Relaxed structures from a DFT study of randomly placed Mg atoms on Al sites in NiAl (Pm-3m); 6.1 per 100 lattice sites, or 12% of the Al sites

They can include metastable forms, forms that only their symmetry keeps from distorting, and reference structures, such as a clean host or a free molecule. Many lattices were held, and may come from another functional. Learned potentials proposed many of the starting structures, and made any amorphous part.

A periodic cell (93 Al, 13 Mg and 106 Ni atoms), relaxed in PBEsol with the lattice free:
212
Lattice="0.0044 -11.4747 5.7541 2.8718 -5.7354 -11.5018 14.3998 2.8676 2.8859" pbc="T T T"
Mg 4.305 -7.181 -10.055
Al 10.07 -4.313 -10.036
Ni 2.819 -8.643 -8.58
Ni 8.636 -5.758 -8.605
Ni 11.527 -5.757 -8.621
Ni 5.779 -5.725 -8.57
Ni 5.75 -8.605 -8.526
Ni 2.848 -5.758 -8.545
Mg 4.309 -12.904 -7.166
Al 4.283 -10.03 -7.163
Al 7.203 -10.032 -7.165
Al 10.106 -10.03 -7.164
Al 4.286 -7.188 -7.172
Al 7.195 -7.171 -7.166
Al 10.106 -7.182 -7.179
Al 12.967 -7.177 -7.19
Al 4.275 -4.331 -7.186
Al 7.2 -4.302 -7.169
Al 10.109 -4.328 -7.191
Al 12.967 -4.316 -7.192
Al 15.835 -4.305 -7.18
Ni 14.404 -8.597 -5.753
Ni 17.224 -8.563 -5.766
Ni 5.704 -5.778 -5.773
Ni 8.692 -5.778 -5.784
Ni 11.538 -5.748 -5.759
Ni 2.853 -2.861 -5.754
Ni 5.651 -2.88 -5.841
Ni 8.738 -2.879 -5.838
Ni 11.538 -2.88 -5.762
Ni 5.752 -14.435 -5.726
Ni 2.86 -14.345 -5.736
Ni 2.825 -11.435 -5.688
Ni 5.746 -11.379 -5.719
Ni 8.65 -11.382 -5.723
Ni 11.572 -11.435 -5.695
Ni 2.846 -8.608 -5.72
Ni 5.745 -8.591 -5.727
Ni 8.653 -8.584 -5.733
Ni 11.545 -8.599 -5.738
Ni 2.846 -5.745 -5.734
Ni 14.395 -5.745 -5.749
Ni 14.354 -2.923 -5.709
Al 4.294 -15.802 -4.303
Al 7.192 -15.802 -4.276
Al 4.315 -12.914 -4.31
Mg 7.191 -12.918 -4.304
Al 10.075 -12.901 -4.298
Al 12.969 -12.917 -4.308
Al 4.302 -10.028 -4.299
Al 7.205 -10.018 -4.292
Al 10.099 -10.024 -4.291
Al 12.972 -10.016 -4.299
Al 15.832 -10.026 -4.287
Al 4.299 -7.165 -4.305
Al 10.099 -7.163 -4.308
Al 12.978 -7.16 -4.312
Al 15.819 -7.178 -4.284
Al 7.194 -7.146 -4.316
Al 1.426 -4.295 -4.322
Al 4.306 -4.299 -4.316
Mg 7.192 -4.302 -4.329
Al 10.088 -4.307 -4.32
Al 12.958 -4.326 -4.308
Al 15.817 -4.315 -4.291
Al 12.975 -1.457 -4.312
Al 10.08 -1.441 -4.316
Al 15.816 -1.435 -4.301
Ni 11.54 -14.354 -2.864
Ni 14.357 -14.387 -2.901
Ni 2.863 -11.47 -2.872
Ni 8.653 -11.463 -2.87
Ni 11.577 -11.502 -2.896
Ni 14.36 -11.435 -2.892
Ni 2.863 -8.596 -2.879
Ni 5.752 -8.588 -2.881
Ni 8.62 -8.546 -2.909
Ni 11.575 -8.547 -2.902
Ni 2.85 -5.732 -2.891
Ni 11.534 -5.735 -2.87
Ni 2.862 -2.859 -2.89
Ni 11.564 -2.91 -2.907
Ni 14.389 -2.879 -2.86
Ni 5.704 -14.399 -2.836
Ni 8.688 -14.391 -2.831
Ni 2.889 -14.315 -2.837
Ni 5.716 -11.423 -2.85
Ni 14.397 -8.594 -2.85
Ni 5.714 -5.766 -2.849
Ni 8.692 -5.762 -2.845
Ni 14.389 -5.741 -2.849
Ni 5.668 -2.867 -2.815
Ni 8.697 -2.911 -2.849
Al 4.311 -12.898 -1.458
Al 7.219 -10.038 -1.451
Al 7.213 -7.167 -1.452
Al 1.421 -4.291 -1.457
Al 7.211 -4.287 -1.462
Al 7.215 -1.433 -1.46
Al 7.199 -12.919 -1.446
Al 10.107 -12.892 -1.446
Al 12.974 -12.912 -1.429
Mg 15.819 -12.925 -1.414
Al 1.425 -10.036 -1.43
Al 4.299 -10.013 -1.446
Mg 10.108 -10.013 -1.432
Al 12.958 -10.029 -1.423
Al 15.828 -10.048 -1.417
Al 1.417 -7.171 -1.447
Al 4.308 -7.157 -1.432
Al 10.095 -7.168 -1.425
Al 12.96 -7.162 -1.419
Al 15.817 -7.165 -1.402
Al 4.306 -4.318 -1.434
Al 10.096 -4.3 -1.426
Al 12.956 -4.303 -1.426
Al 15.82 -4.303 -1.422
Al 1.433 -1.428 -1.449
Al 4.317 -1.435 -1.425
Mg 10.093 -1.42 -1.427
Al 12.955 -1.436 -1.436
Ni 5.718 -11.437 -0.062
Ni 2.869 -8.586 -0.077
Ni 2.786 -5.729 -0.078
Ni 5.845 -5.731 -0.081
Ni 2.866 -2.87 -0.08
Ni 2.903 -11.498 -0.043
Ni 8.645 -11.482 -0.018
Ni 11.573 -11.512 0.034
Ni 14.365 -11.435 0.048
Ni 5.796 -8.629 -0.049
Ni 8.604 -8.559 0.03
Ni 14.396 -8.598 0.018
Ni 11.561 -8.544 0.045
Ni 8.646 -5.729 0.001
Ni 11.519 -5.729 0.013
Ni 14.39 -5.732 0.014
Ni 8.606 -2.902 0.041
Ni 11.562 -2.908 0.045
Ni 14.397 -2.868 -0.002
Ni 5.796 -2.832 -0.038
Ni 2.915 0.013 -0.025
Ni 5.76 -0.02 0.02
Ni 14.4 0.001 -0.004
Ni 8.558 -0.017 0.089
Ni 11.61 -0.01 0.079
Al 1.437 -12.891 1.437
Al 4.317 -12.905 1.426
Mg 7.18 -12.943 1.414
Mg 1.437 -10.029 1.441
Al 4.313 -10.035 1.419
Al 7.187 -10.048 1.414
Al 10.09 -10.049 1.428
Al 12.955 -10.024 1.438
Mg 4.321 -7.151 1.445
Al 10.078 -7.166 1.443
Al 1.441 -4.296 1.447
Mg 4.319 -4.296 1.432
Al 7.19 -4.308 1.449
Al 10.086 -4.295 1.438
Al 12.959 -4.3 1.45
Al 12.966 -1.455 1.444
Al 10.087 -1.443 1.434
Al 10.086 1.401 1.433
Al 15.831 -10.035 1.451
Al 1.446 -7.162 1.457
Al 7.181 -7.154 1.453
Al 12.972 -7.148 1.456
Al 4.308 -1.452 1.453
Al 7.189 -1.458 1.456
Al 12.962 1.431 1.457
Ni 11.608 -11.484 2.801
Ni 8.599 -11.449 2.818
Ni 8.64 -8.613 2.795
Ni 11.552 -8.567 2.845
Ni 14.365 -0.039 2.847
Ni 2.923 -11.504 2.906
Ni 5.721 -11.451 2.901
Ni 14.404 -11.469 2.885
Ni 5.766 -8.683 2.886
Ni 2.927 -8.64 2.929
Ni 14.364 -8.637 2.859
Ni 2.837 -5.682 2.939
Ni 5.811 -5.687 2.94
Ni 8.689 -5.704 2.852
Ni 11.513 -5.732 2.887
Ni 14.358 -5.689 2.861
Ni 8.656 -2.875 2.881
Ni 11.525 -2.873 2.886
Ni 14.393 -2.862 2.884
Ni 5.797 -2.833 2.933
Ni 11.529 -0.013 2.878
Al 7.224 -10.06 4.321
Mg 10.089 -10.051 4.32
Al 1.428 -10.045 4.311
Al 4.331 -10.041 4.331
Al 12.952 -10.043 4.319
Al 4.332 -7.16 4.341
Mg 7.218 -7.185 4.344
Al 10.078 -7.186 4.324
Al 12.953 -7.175 4.321
Al 10.091 -4.305 4.324
Al 12.958 -4.297 4.324
Al 12.958 -1.426 4.314
Ni 5.773 -8.703 5.783
Ni 8.648 -8.621 5.849
Ni 11.555 -8.581 5.797
Ni 14.358 -8.639 5.788
Ni 11.52 -5.731 5.762
Ni 14.316 -5.725 5.761
Al 12.957 -7.159 7.21
Ni 14.394 -8.615 8.57

A periodic cell (93 Al, 13 Mg and 106 Ni atoms), relaxed in PBEsol with the lattice free:
212
Lattice="-2.8682 5.7554 -11.49 2.8713 -11.5115 -5.7461 -14.3764 -2.8854 0.0049" pbc="T T T"
Al -12.954 -7.204 -15.766
Al -10.094 -7.207 -15.769
Al -4.287 -7.2 -15.784
Al -7.192 -4.339 -15.815
Al -4.291 -4.308 -15.811
Al -1.41 -4.33 -15.806
Al -7.193 -7.211 -15.745
Ni -11.484 -8.684 -14.375
Ni -2.849 -5.754 -14.355
Ni -0.024 -5.797 -14.384
Ni -14.401 -5.72 -14.391
Ni -11.492 -5.701 -14.391
Ni -8.685 -5.713 -14.382
Ni -5.696 -5.721 -14.383
Ni -5.808 -2.954 -14.363
Ni -2.775 -2.961 -14.357
Ni -14.38 -2.872 -14.371
Ni -11.556 -2.901 -14.407
Ni -8.596 -2.909 -14.397
Ni -8.717 -8.64 -14.338
Al -12.951 -10.082 -12.918
Al -10.076 -10.087 -12.918
Mg -12.938 -7.193 -12.907
Al -10.085 -7.178 -12.903
Mg -7.196 -7.187 -12.915
Al -4.303 -7.178 -12.913
Al -1.432 -7.194 -12.911
Al -12.959 -4.302 -12.927
Al -10.079 -4.289 -12.925
Al -7.187 -4.316 -12.925
Al -4.292 -4.305 -12.925
Al -1.405 -4.325 -12.907
Al -15.797 -1.433 -12.91
Al -12.946 -1.434 -12.932
Mg -10.066 -1.436 -12.927
Al -7.171 -1.435 -12.928
Mg -4.297 -1.44 -12.928
Al -1.437 -1.431 -12.924
Mg -7.187 1.449 -12.908
Al -4.297 1.425 -12.914
Ni -11.508 -8.724 -11.481
Ni -8.638 -8.716 -11.49
Ni -5.717 -8.668 -11.466
Ni -2.871 -8.635 -11.493
Ni -0.002 -8.642 -11.481
Ni -2.859 -5.755 -11.481
Ni -11.519 -5.654 -11.481
Ni -8.638 -5.657 -11.492
Ni -5.707 -5.705 -11.46
Ni -14.389 -2.875 -11.467
Ni -17.232 2.855 -11.482
Ni -11.513 2.939 -11.468
Ni -8.622 2.948 -11.471
Ni -2.857 2.878 -11.478
Ni -0.027 -5.802 -11.442
Ni -14.406 -5.711 -11.437
Ni -11.556 -2.897 -11.447
Ni -8.587 -2.901 -11.449
Ni -5.766 -2.916 -11.444
Ni -2.819 -2.916 -11.447
Ni -11.548 -0.051 -11.435
Ni -8.577 -0.055 -11.428
Ni -14.417 -0.043 -11.441
Ni -5.735 -0.004 -11.397
Ni -2.833 0.042 -11.443
Ni -14.421 2.903 -11.445
Ni -5.688 2.914 -11.446
Al -12.929 -10.086 -10.051
Al -7.186 -10.083 -10.056
Al -4.31 -10.088 -10.052
Al -12.93 -7.196 -10.054
Mg -10.079 -7.18 -10.061
Al -7.212 -7.18 -10.075
Al -4.314 -7.177 -10.076
Al -12.943 1.423 -10.053
Al -10.062 -10.087 -10.041
Al -1.432 -7.206 -10.047
Al -12.955 -4.312 -10.032
Al -10.071 -4.296 -10.034
Al -7.186 -4.326 -10.036
Al -4.291 -4.313 -10.045
Al -1.413 -4.329 -10.042
Al -7.17 -1.451 -10.035
Al -4.292 -1.45 -10.043
Al -12.951 -1.445 -10.035
Al -10.065 -1.447 -10.036
Al -1.445 -1.428 -10.038
Al -15.808 1.427 -10.037
Mg -10.06 1.431 -10.031
Al -7.176 1.443 -10.038
Al -4.305 1.439 -10.038
Al -1.441 1.445 -10.025
Al -4.289 4.307 -10.037
Ni -8.661 -11.566 -8.662
Ni -5.755 -8.556 -8.708
Ni -2.884 -8.568 -8.697
Ni 0.04 -8.617 -8.654
Ni -11.498 -11.529 -8.616
Ni -11.531 -8.681 -8.585
Ni -8.623 -8.638 -8.626
Ni -5.746 -5.755 -8.619
Ni -2.868 -5.764 -8.616
Ni 0.015 -5.77 -8.618
Ni -11.545 -5.707 -8.576
Ni -8.6 -5.715 -8.576
Ni -14.385 -2.877 -8.603
Ni -11.515 -2.875 -8.597
Ni -8.622 -2.879 -8.601
Ni -5.736 -2.895 -8.613
Ni -2.855 -2.894 -8.616
Ni -0.001 -2.87 -8.617
Ni -8.579 -0.05 -8.562
Ni -14.386 -0.014 -8.598
Ni -11.546 -0.049 -8.564
Ni -5.73 -0.01 -8.598
Ni -2.872 0.007 -8.606
Ni -8.537 2.886 -8.596
Ni -5.729 2.887 -8.595
Ni -2.878 2.879 -8.599
Al -10.067 -12.963 -7.18
Al -10.051 -10.085 -7.19
Mg -7.177 -10.091 -7.182
Mg -4.335 -10.087 -7.186
Mg -1.45 -10.087 -7.185
Al 1.447 -10.088 -7.186
Al -12.926 -7.194 -7.204
Al -10.066 -7.194 -7.201
Al -7.189 -7.206 -7.191
Al -4.313 -7.207 -7.188
Al -1.433 -7.218 -7.176
Al 1.441 -7.212 -7.183
Al -12.956 -4.309 -7.173
Al -10.073 -4.316 -7.182
Al -7.188 -4.327 -7.184
Al -4.307 -4.324 -7.193
Al -1.417 -4.34 -7.198
Al -12.954 -1.45 -7.167
Al -7.168 -1.458 -7.176
Al -4.297 -1.453 -7.179
Al -10.065 -1.445 -7.182
Al -1.438 -1.44 -7.186
Al -10.056 1.437 -7.188
Al -7.183 1.441 -7.182
Al -4.305 1.438 -7.172
Al -1.435 1.45 -7.18
Ni -11.494 -11.524 -5.751
Ni -11.497 -8.636 -5.77
Ni -11.516 -5.753 -5.764
Ni -8.638 -5.753 -5.761
Ni -5.751 -5.756 -5.759
Ni -2.895 -5.73 -5.791
Ni 0.053 -5.725 -5.801
Ni -11.509 -2.88 -5.755
Ni -8.634 -2.892 -5.763
Ni -5.776 -2.936 -5.795
Ni -2.821 -2.931 -5.802
Ni 0.003 -2.883 -5.771
Ni -11.502 -0.015 -5.754
Ni -8.624 -0.014 -5.762
Ni -5.769 0.026 -5.796
Ni -2.831 0.034 -5.789
Ni -8.678 -11.558 -5.706
Ni -5.773 -11.603 -5.655
Ni -2.879 -11.593 -5.666
Ni 0.047 -11.556 -5.711
Ni -8.673 -8.6 -5.728
Ni -5.751 -8.552 -5.677
Ni -2.919 -8.597 -5.704
Ni 0.085 -8.649 -5.749
Ni -14.383 -2.881 -5.749
Ni -14.382 -0.015 -5.74
Al -7.177 -1.46 -4.354
Al -10.084 -10.074 -4.326
Al -7.203 -10.055 -4.331
Al -12.937 -7.197 -4.34
Al -10.084 -7.185 -4.322
Al -7.205 -7.193 -4.314
Al -4.301 -7.175 -4.291
Mg -1.409 -7.194 -4.298
Al 1.438 -7.181 -4.316
Al -12.945 -4.322 -4.32
Al -10.083 -4.314 -4.319
Al -7.195 -4.322 -4.321
Al -4.305 -4.3 -4.32
Al -1.421 -4.329 -4.32
Al -10.077 -1.46 -4.33
Mg -4.292 -1.462 -4.329
Al -1.422 -1.451 -4.333
Al -12.957 -1.448 -4.325
Al -4.312 1.416 -4.301
Al -1.435 1.43 -4.309
Ni -8.639 -5.752 -2.961
Ni -8.63 -0.098 -2.968
Ni -11.55 -5.791 -2.923
Ni -5.756 -5.744 -2.948
Ni -2.904 -5.705 -2.911
Ni 0.087 -5.671 -2.871
Ni -14.368 -2.896 -2.872
Ni -11.552 -2.853 -2.916
Ni -8.606 -2.859 -2.92
Ni -5.831 -2.886 -2.877
Ni -2.777 -2.885 -2.874
Ni 0.018 -2.878 -2.88
Ni -5.794 -0.063 -2.923
Ni -2.789 -0.022 -2.879
Al -12.931 -4.327 -1.433
Mg -10.076 -4.322 -1.436
Al -7.205 -4.331 -1.414
Al -10.075 -1.447 -1.441
Al -7.202 -1.445 -1.43
Al -4.303 -1.442 -1.449
Al -1.419 -1.45 -1.435

A periodic cell (93 Al, 13 Mg and 106 Ni atoms), relaxed in PBEsol with the lattice free:
212
Lattice="0.0035 -5.7415 11.5222 -8.6312 8.6204 5.7625 -11.5004 -8.6111 -2.8836" pbc="T T T"
Al -10.034 -7.165 -1.462
Al -12.908 -7.14 -1.451
Ni -11.418 -8.608 -0.085
Ni -14.414 -5.686 -0.056
Ni -11.421 -5.727 -0.004
Ni -8.671 -5.704 0.049
Ni -8.677 -2.892 0.058
Ni -5.822 -2.921 0.144
Mg -12.947 -7.174 1.445
Al -15.805 -4.306 1.445
Al -12.939 -4.301 1.435
Al -12.931 -1.439 1.431
Al -7.223 -1.42 1.444
Al -4.332 -1.443 1.434
Al -1.417 -1.442 1.443
Al -4.319 1.465 1.432
Al -10.076 -7.183 1.452
Al -10.089 -4.291 1.467
Al -7.233 -4.319 1.471
Al -4.316 -4.315 1.456
Al -10.066 -1.405 1.457
Ni -2.871 0.016 2.697
Ni -2.862 -2.936 2.808
Ni -14.339 -0.037 2.844
Ni -5.831 0.024 2.804
Ni -5.786 2.922 2.841
Ni -8.636 -8.616 2.888
Ni -11.471 -5.692 2.931
Ni -8.649 -5.733 2.899
Ni -5.773 -5.74 2.897
Ni -17.244 -2.872 2.889
Ni -14.368 -2.857 2.893
Ni -5.807 -2.896 2.868
Ni -11.502 -2.84 2.897
Ni -8.646 -2.848 2.901
Ni -17.239 -0.085 2.886
Ni -11.511 0.012 2.893
Ni -8.64 0.025 2.895
Ni -8.594 2.85 2.934
Ni -11.426 -8.611 2.978
Ni -14.369 -5.649 2.977
Al -12.925 -10.057 4.33
Al -10.048 -10.066 4.328
Al -12.926 -7.154 4.338
Al -10.058 -7.162 4.331
Al -7.205 -7.18 4.306
Al -15.815 -4.277 4.344
Al -12.926 -4.272 4.341
Al -10.066 -4.278 4.337
Al -7.207 -4.293 4.323
Al -4.319 -4.28 4.317
Al -18.674 -1.442 4.317
Al -15.802 -1.428 4.342
Al -12.941 -1.414 4.34
Al -10.07 -1.408 4.336
Al -7.193 -1.402 4.319
Mg -4.3 -1.41 4.32
Mg -1.435 -1.409 4.32
Mg -15.815 1.443 4.327
Al -12.964 1.443 4.342
Al -10.072 1.447 4.335
Al -7.172 1.441 4.34
Mg -4.304 1.434 4.336
Mg -12.974 4.302 4.34
Al -10.079 4.306 4.318
Al -7.174 4.301 4.338
Ni -11.517 -11.463 5.73
Ni -8.614 -8.616 5.737
Ni -5.797 -5.765 5.703
Ni -8.632 -5.735 5.745
Ni -5.837 -2.856 5.749
Ni -14.374 -8.609 5.78
Ni -11.485 -8.607 5.76
Ni -14.37 -5.716 5.772
Ni -11.496 -5.727 5.763
Ni -17.251 -2.862 5.781
Ni -14.375 -2.851 5.781
Ni -2.825 -2.908 5.802
Ni -11.497 -2.845 5.772
Ni -8.639 -2.848 5.759
Ni -17.293 -0.034 5.803
Ni -14.352 -0.023 5.826
Ni -11.501 0.014 5.789
Ni -8.634 0.016 5.781
Ni -11.47 2.835 5.817
Ni -8.625 2.875 5.772
Ni -5.777 2.923 5.817
Ni -11.436 5.735 5.836
Ni -8.618 5.737 5.767
Ni -8.645 8.58 5.788
Ni -5.824 0.011 5.852
Ni -14.405 2.872 5.875
Ni -2.87 0.004 5.957
Al -10.057 -10.059 7.171
Al -12.919 -10.038 7.203
Al -15.82 -7.16 7.18
Al -12.929 -7.167 7.189
Al -10.045 -7.167 7.176
Al -7.194 -7.168 7.18
Al -4.31 -7.176 7.194
Al -15.811 -4.297 7.206
Al -12.933 -4.296 7.2
Al -10.069 -4.289 7.187
Al -7.205 -4.297 7.187
Mg -4.314 -4.311 7.193
Al -1.423 -4.332 7.206
Al -4.323 -1.453 7.21
Al -18.709 -1.432 7.217
Al -15.824 -1.429 7.214
Al -12.936 -1.433 7.221
Al -10.069 -1.423 7.213
Al -7.207 -1.436 7.21
Al -15.846 1.433 7.215
Al -12.949 1.444 7.22
Al -10.057 1.438 7.223
Al -7.194 1.456 7.219
Al -4.32 1.456 7.22
Al -10.044 4.295 7.206
Al -7.182 4.314 7.212
Ni -5.801 -8.66 8.5
Ni -11.476 -11.474 8.624
Ni -8.606 -11.409 8.628
Ni -14.414 -8.567 8.566
Ni -11.444 -8.564 8.576
Ni -8.649 -8.643 8.575
Ni -17.247 -5.742 8.632
Ni -14.372 -5.741 8.62
Ni -11.486 -5.742 8.618
Ni -8.664 -5.707 8.592
Ni -5.804 -5.711 8.59
Ni -17.25 -2.874 8.646
Ni -14.38 -2.879 8.64
Ni -11.499 -2.873 8.638
Ni -8.641 -2.867 8.636
Ni -14.389 0.006 8.649
Ni -11.511 0.013 8.645
Ni -8.626 0.007 8.639
Ni -5.757 -0.001 8.642
Ni -11.498 2.88 8.643
Ni -8.618 2.884 8.648
Ni -8.584 5.714 8.61
Ni -2.835 -5.722 8.694
Ni -20.087 -2.904 8.683
Ni -5.792 -2.838 8.667
Ni -2.834 -2.849 8.686
Ni -5.747 2.887 8.655
Mg -12.924 -10.012 10.065
Al -10.049 -10.027 10.068
Al -7.182 -10.042 10.09
Al -15.802 -7.19 10.055
Al -12.927 -7.182 10.06
Al -10.052 -7.174 10.07
Mg -7.198 -7.191 10.086
Mg -4.347 -7.192 10.096
Al -18.678 -4.324 10.092
Al -15.809 -4.321 10.071
Al -12.944 -4.327 10.058
Al -10.067 -4.307 10.068
Al -7.19 -4.322 10.064
Al -4.33 -4.32 10.07
Al -1.411 -4.311 10.085
Al -15.808 -1.432 10.061
Al -12.953 -1.446 10.062
Al -10.071 -1.429 10.08
Al -7.189 -1.442 10.065
Al -4.314 -1.44 10.068
Al -10.055 1.436 10.078
Al -12.959 1.459 10.066
Al -7.174 1.45 10.067
Al -10.058 4.325 10.082
Al -7.179 4.321 10.086
Ni -11.586 0.008 11.425
Ni -8.539 0 11.425
Ni -11.505 2.878 11.432
Ni -14.41 -8.574 11.548
Ni -17.205 -5.795 11.468
Ni -14.369 -5.763 11.505
Ni -11.502 -5.739 11.508
Ni -2.834 -5.708 11.536
Ni -14.377 -2.888 11.494
Ni -11.548 -2.912 11.463
Ni -8.596 -2.901 11.461
Ni -5.757 -2.865 11.506
Ni -2.901 -2.893 11.468
Ni -17.203 -2.842 11.463
Ni -14.389 0.008 11.487
Ni -5.747 -0.002 11.494
Ni -8.58 2.902 11.477
Ni -11.45 -8.56 11.559
Ni -8.673 -5.693 11.552
Ni -5.772 -5.662 11.598
Al -15.821 -1.447 12.922
Al -12.924 -1.435 12.939
Mg -10.057 -1.435 12.943
Al -7.199 -1.422 12.947
Al -4.313 -1.418 12.937
Mg -10.061 1.419 12.939
Al -15.81 -7.18 12.965
Mg -18.655 -4.311 12.954
Al -15.817 -4.325 12.951
Al -12.942 -4.312 12.951
Al -10.075 -4.286 12.963
Al -7.217 -4.27 12.962
Al -7.19 1.425 12.954
Ni -14.385 -2.871 14.305
Ni -11.514 -2.939 14.407
Ni -11.516 -0.006 14.408
Ni -5.743 -0.004 14.4
Ni -8.62 2.856 14.409
Ni -8.544 -0.01 14.483
Al -10.065 1.42 15.844
Al -7.175 1.437 15.846
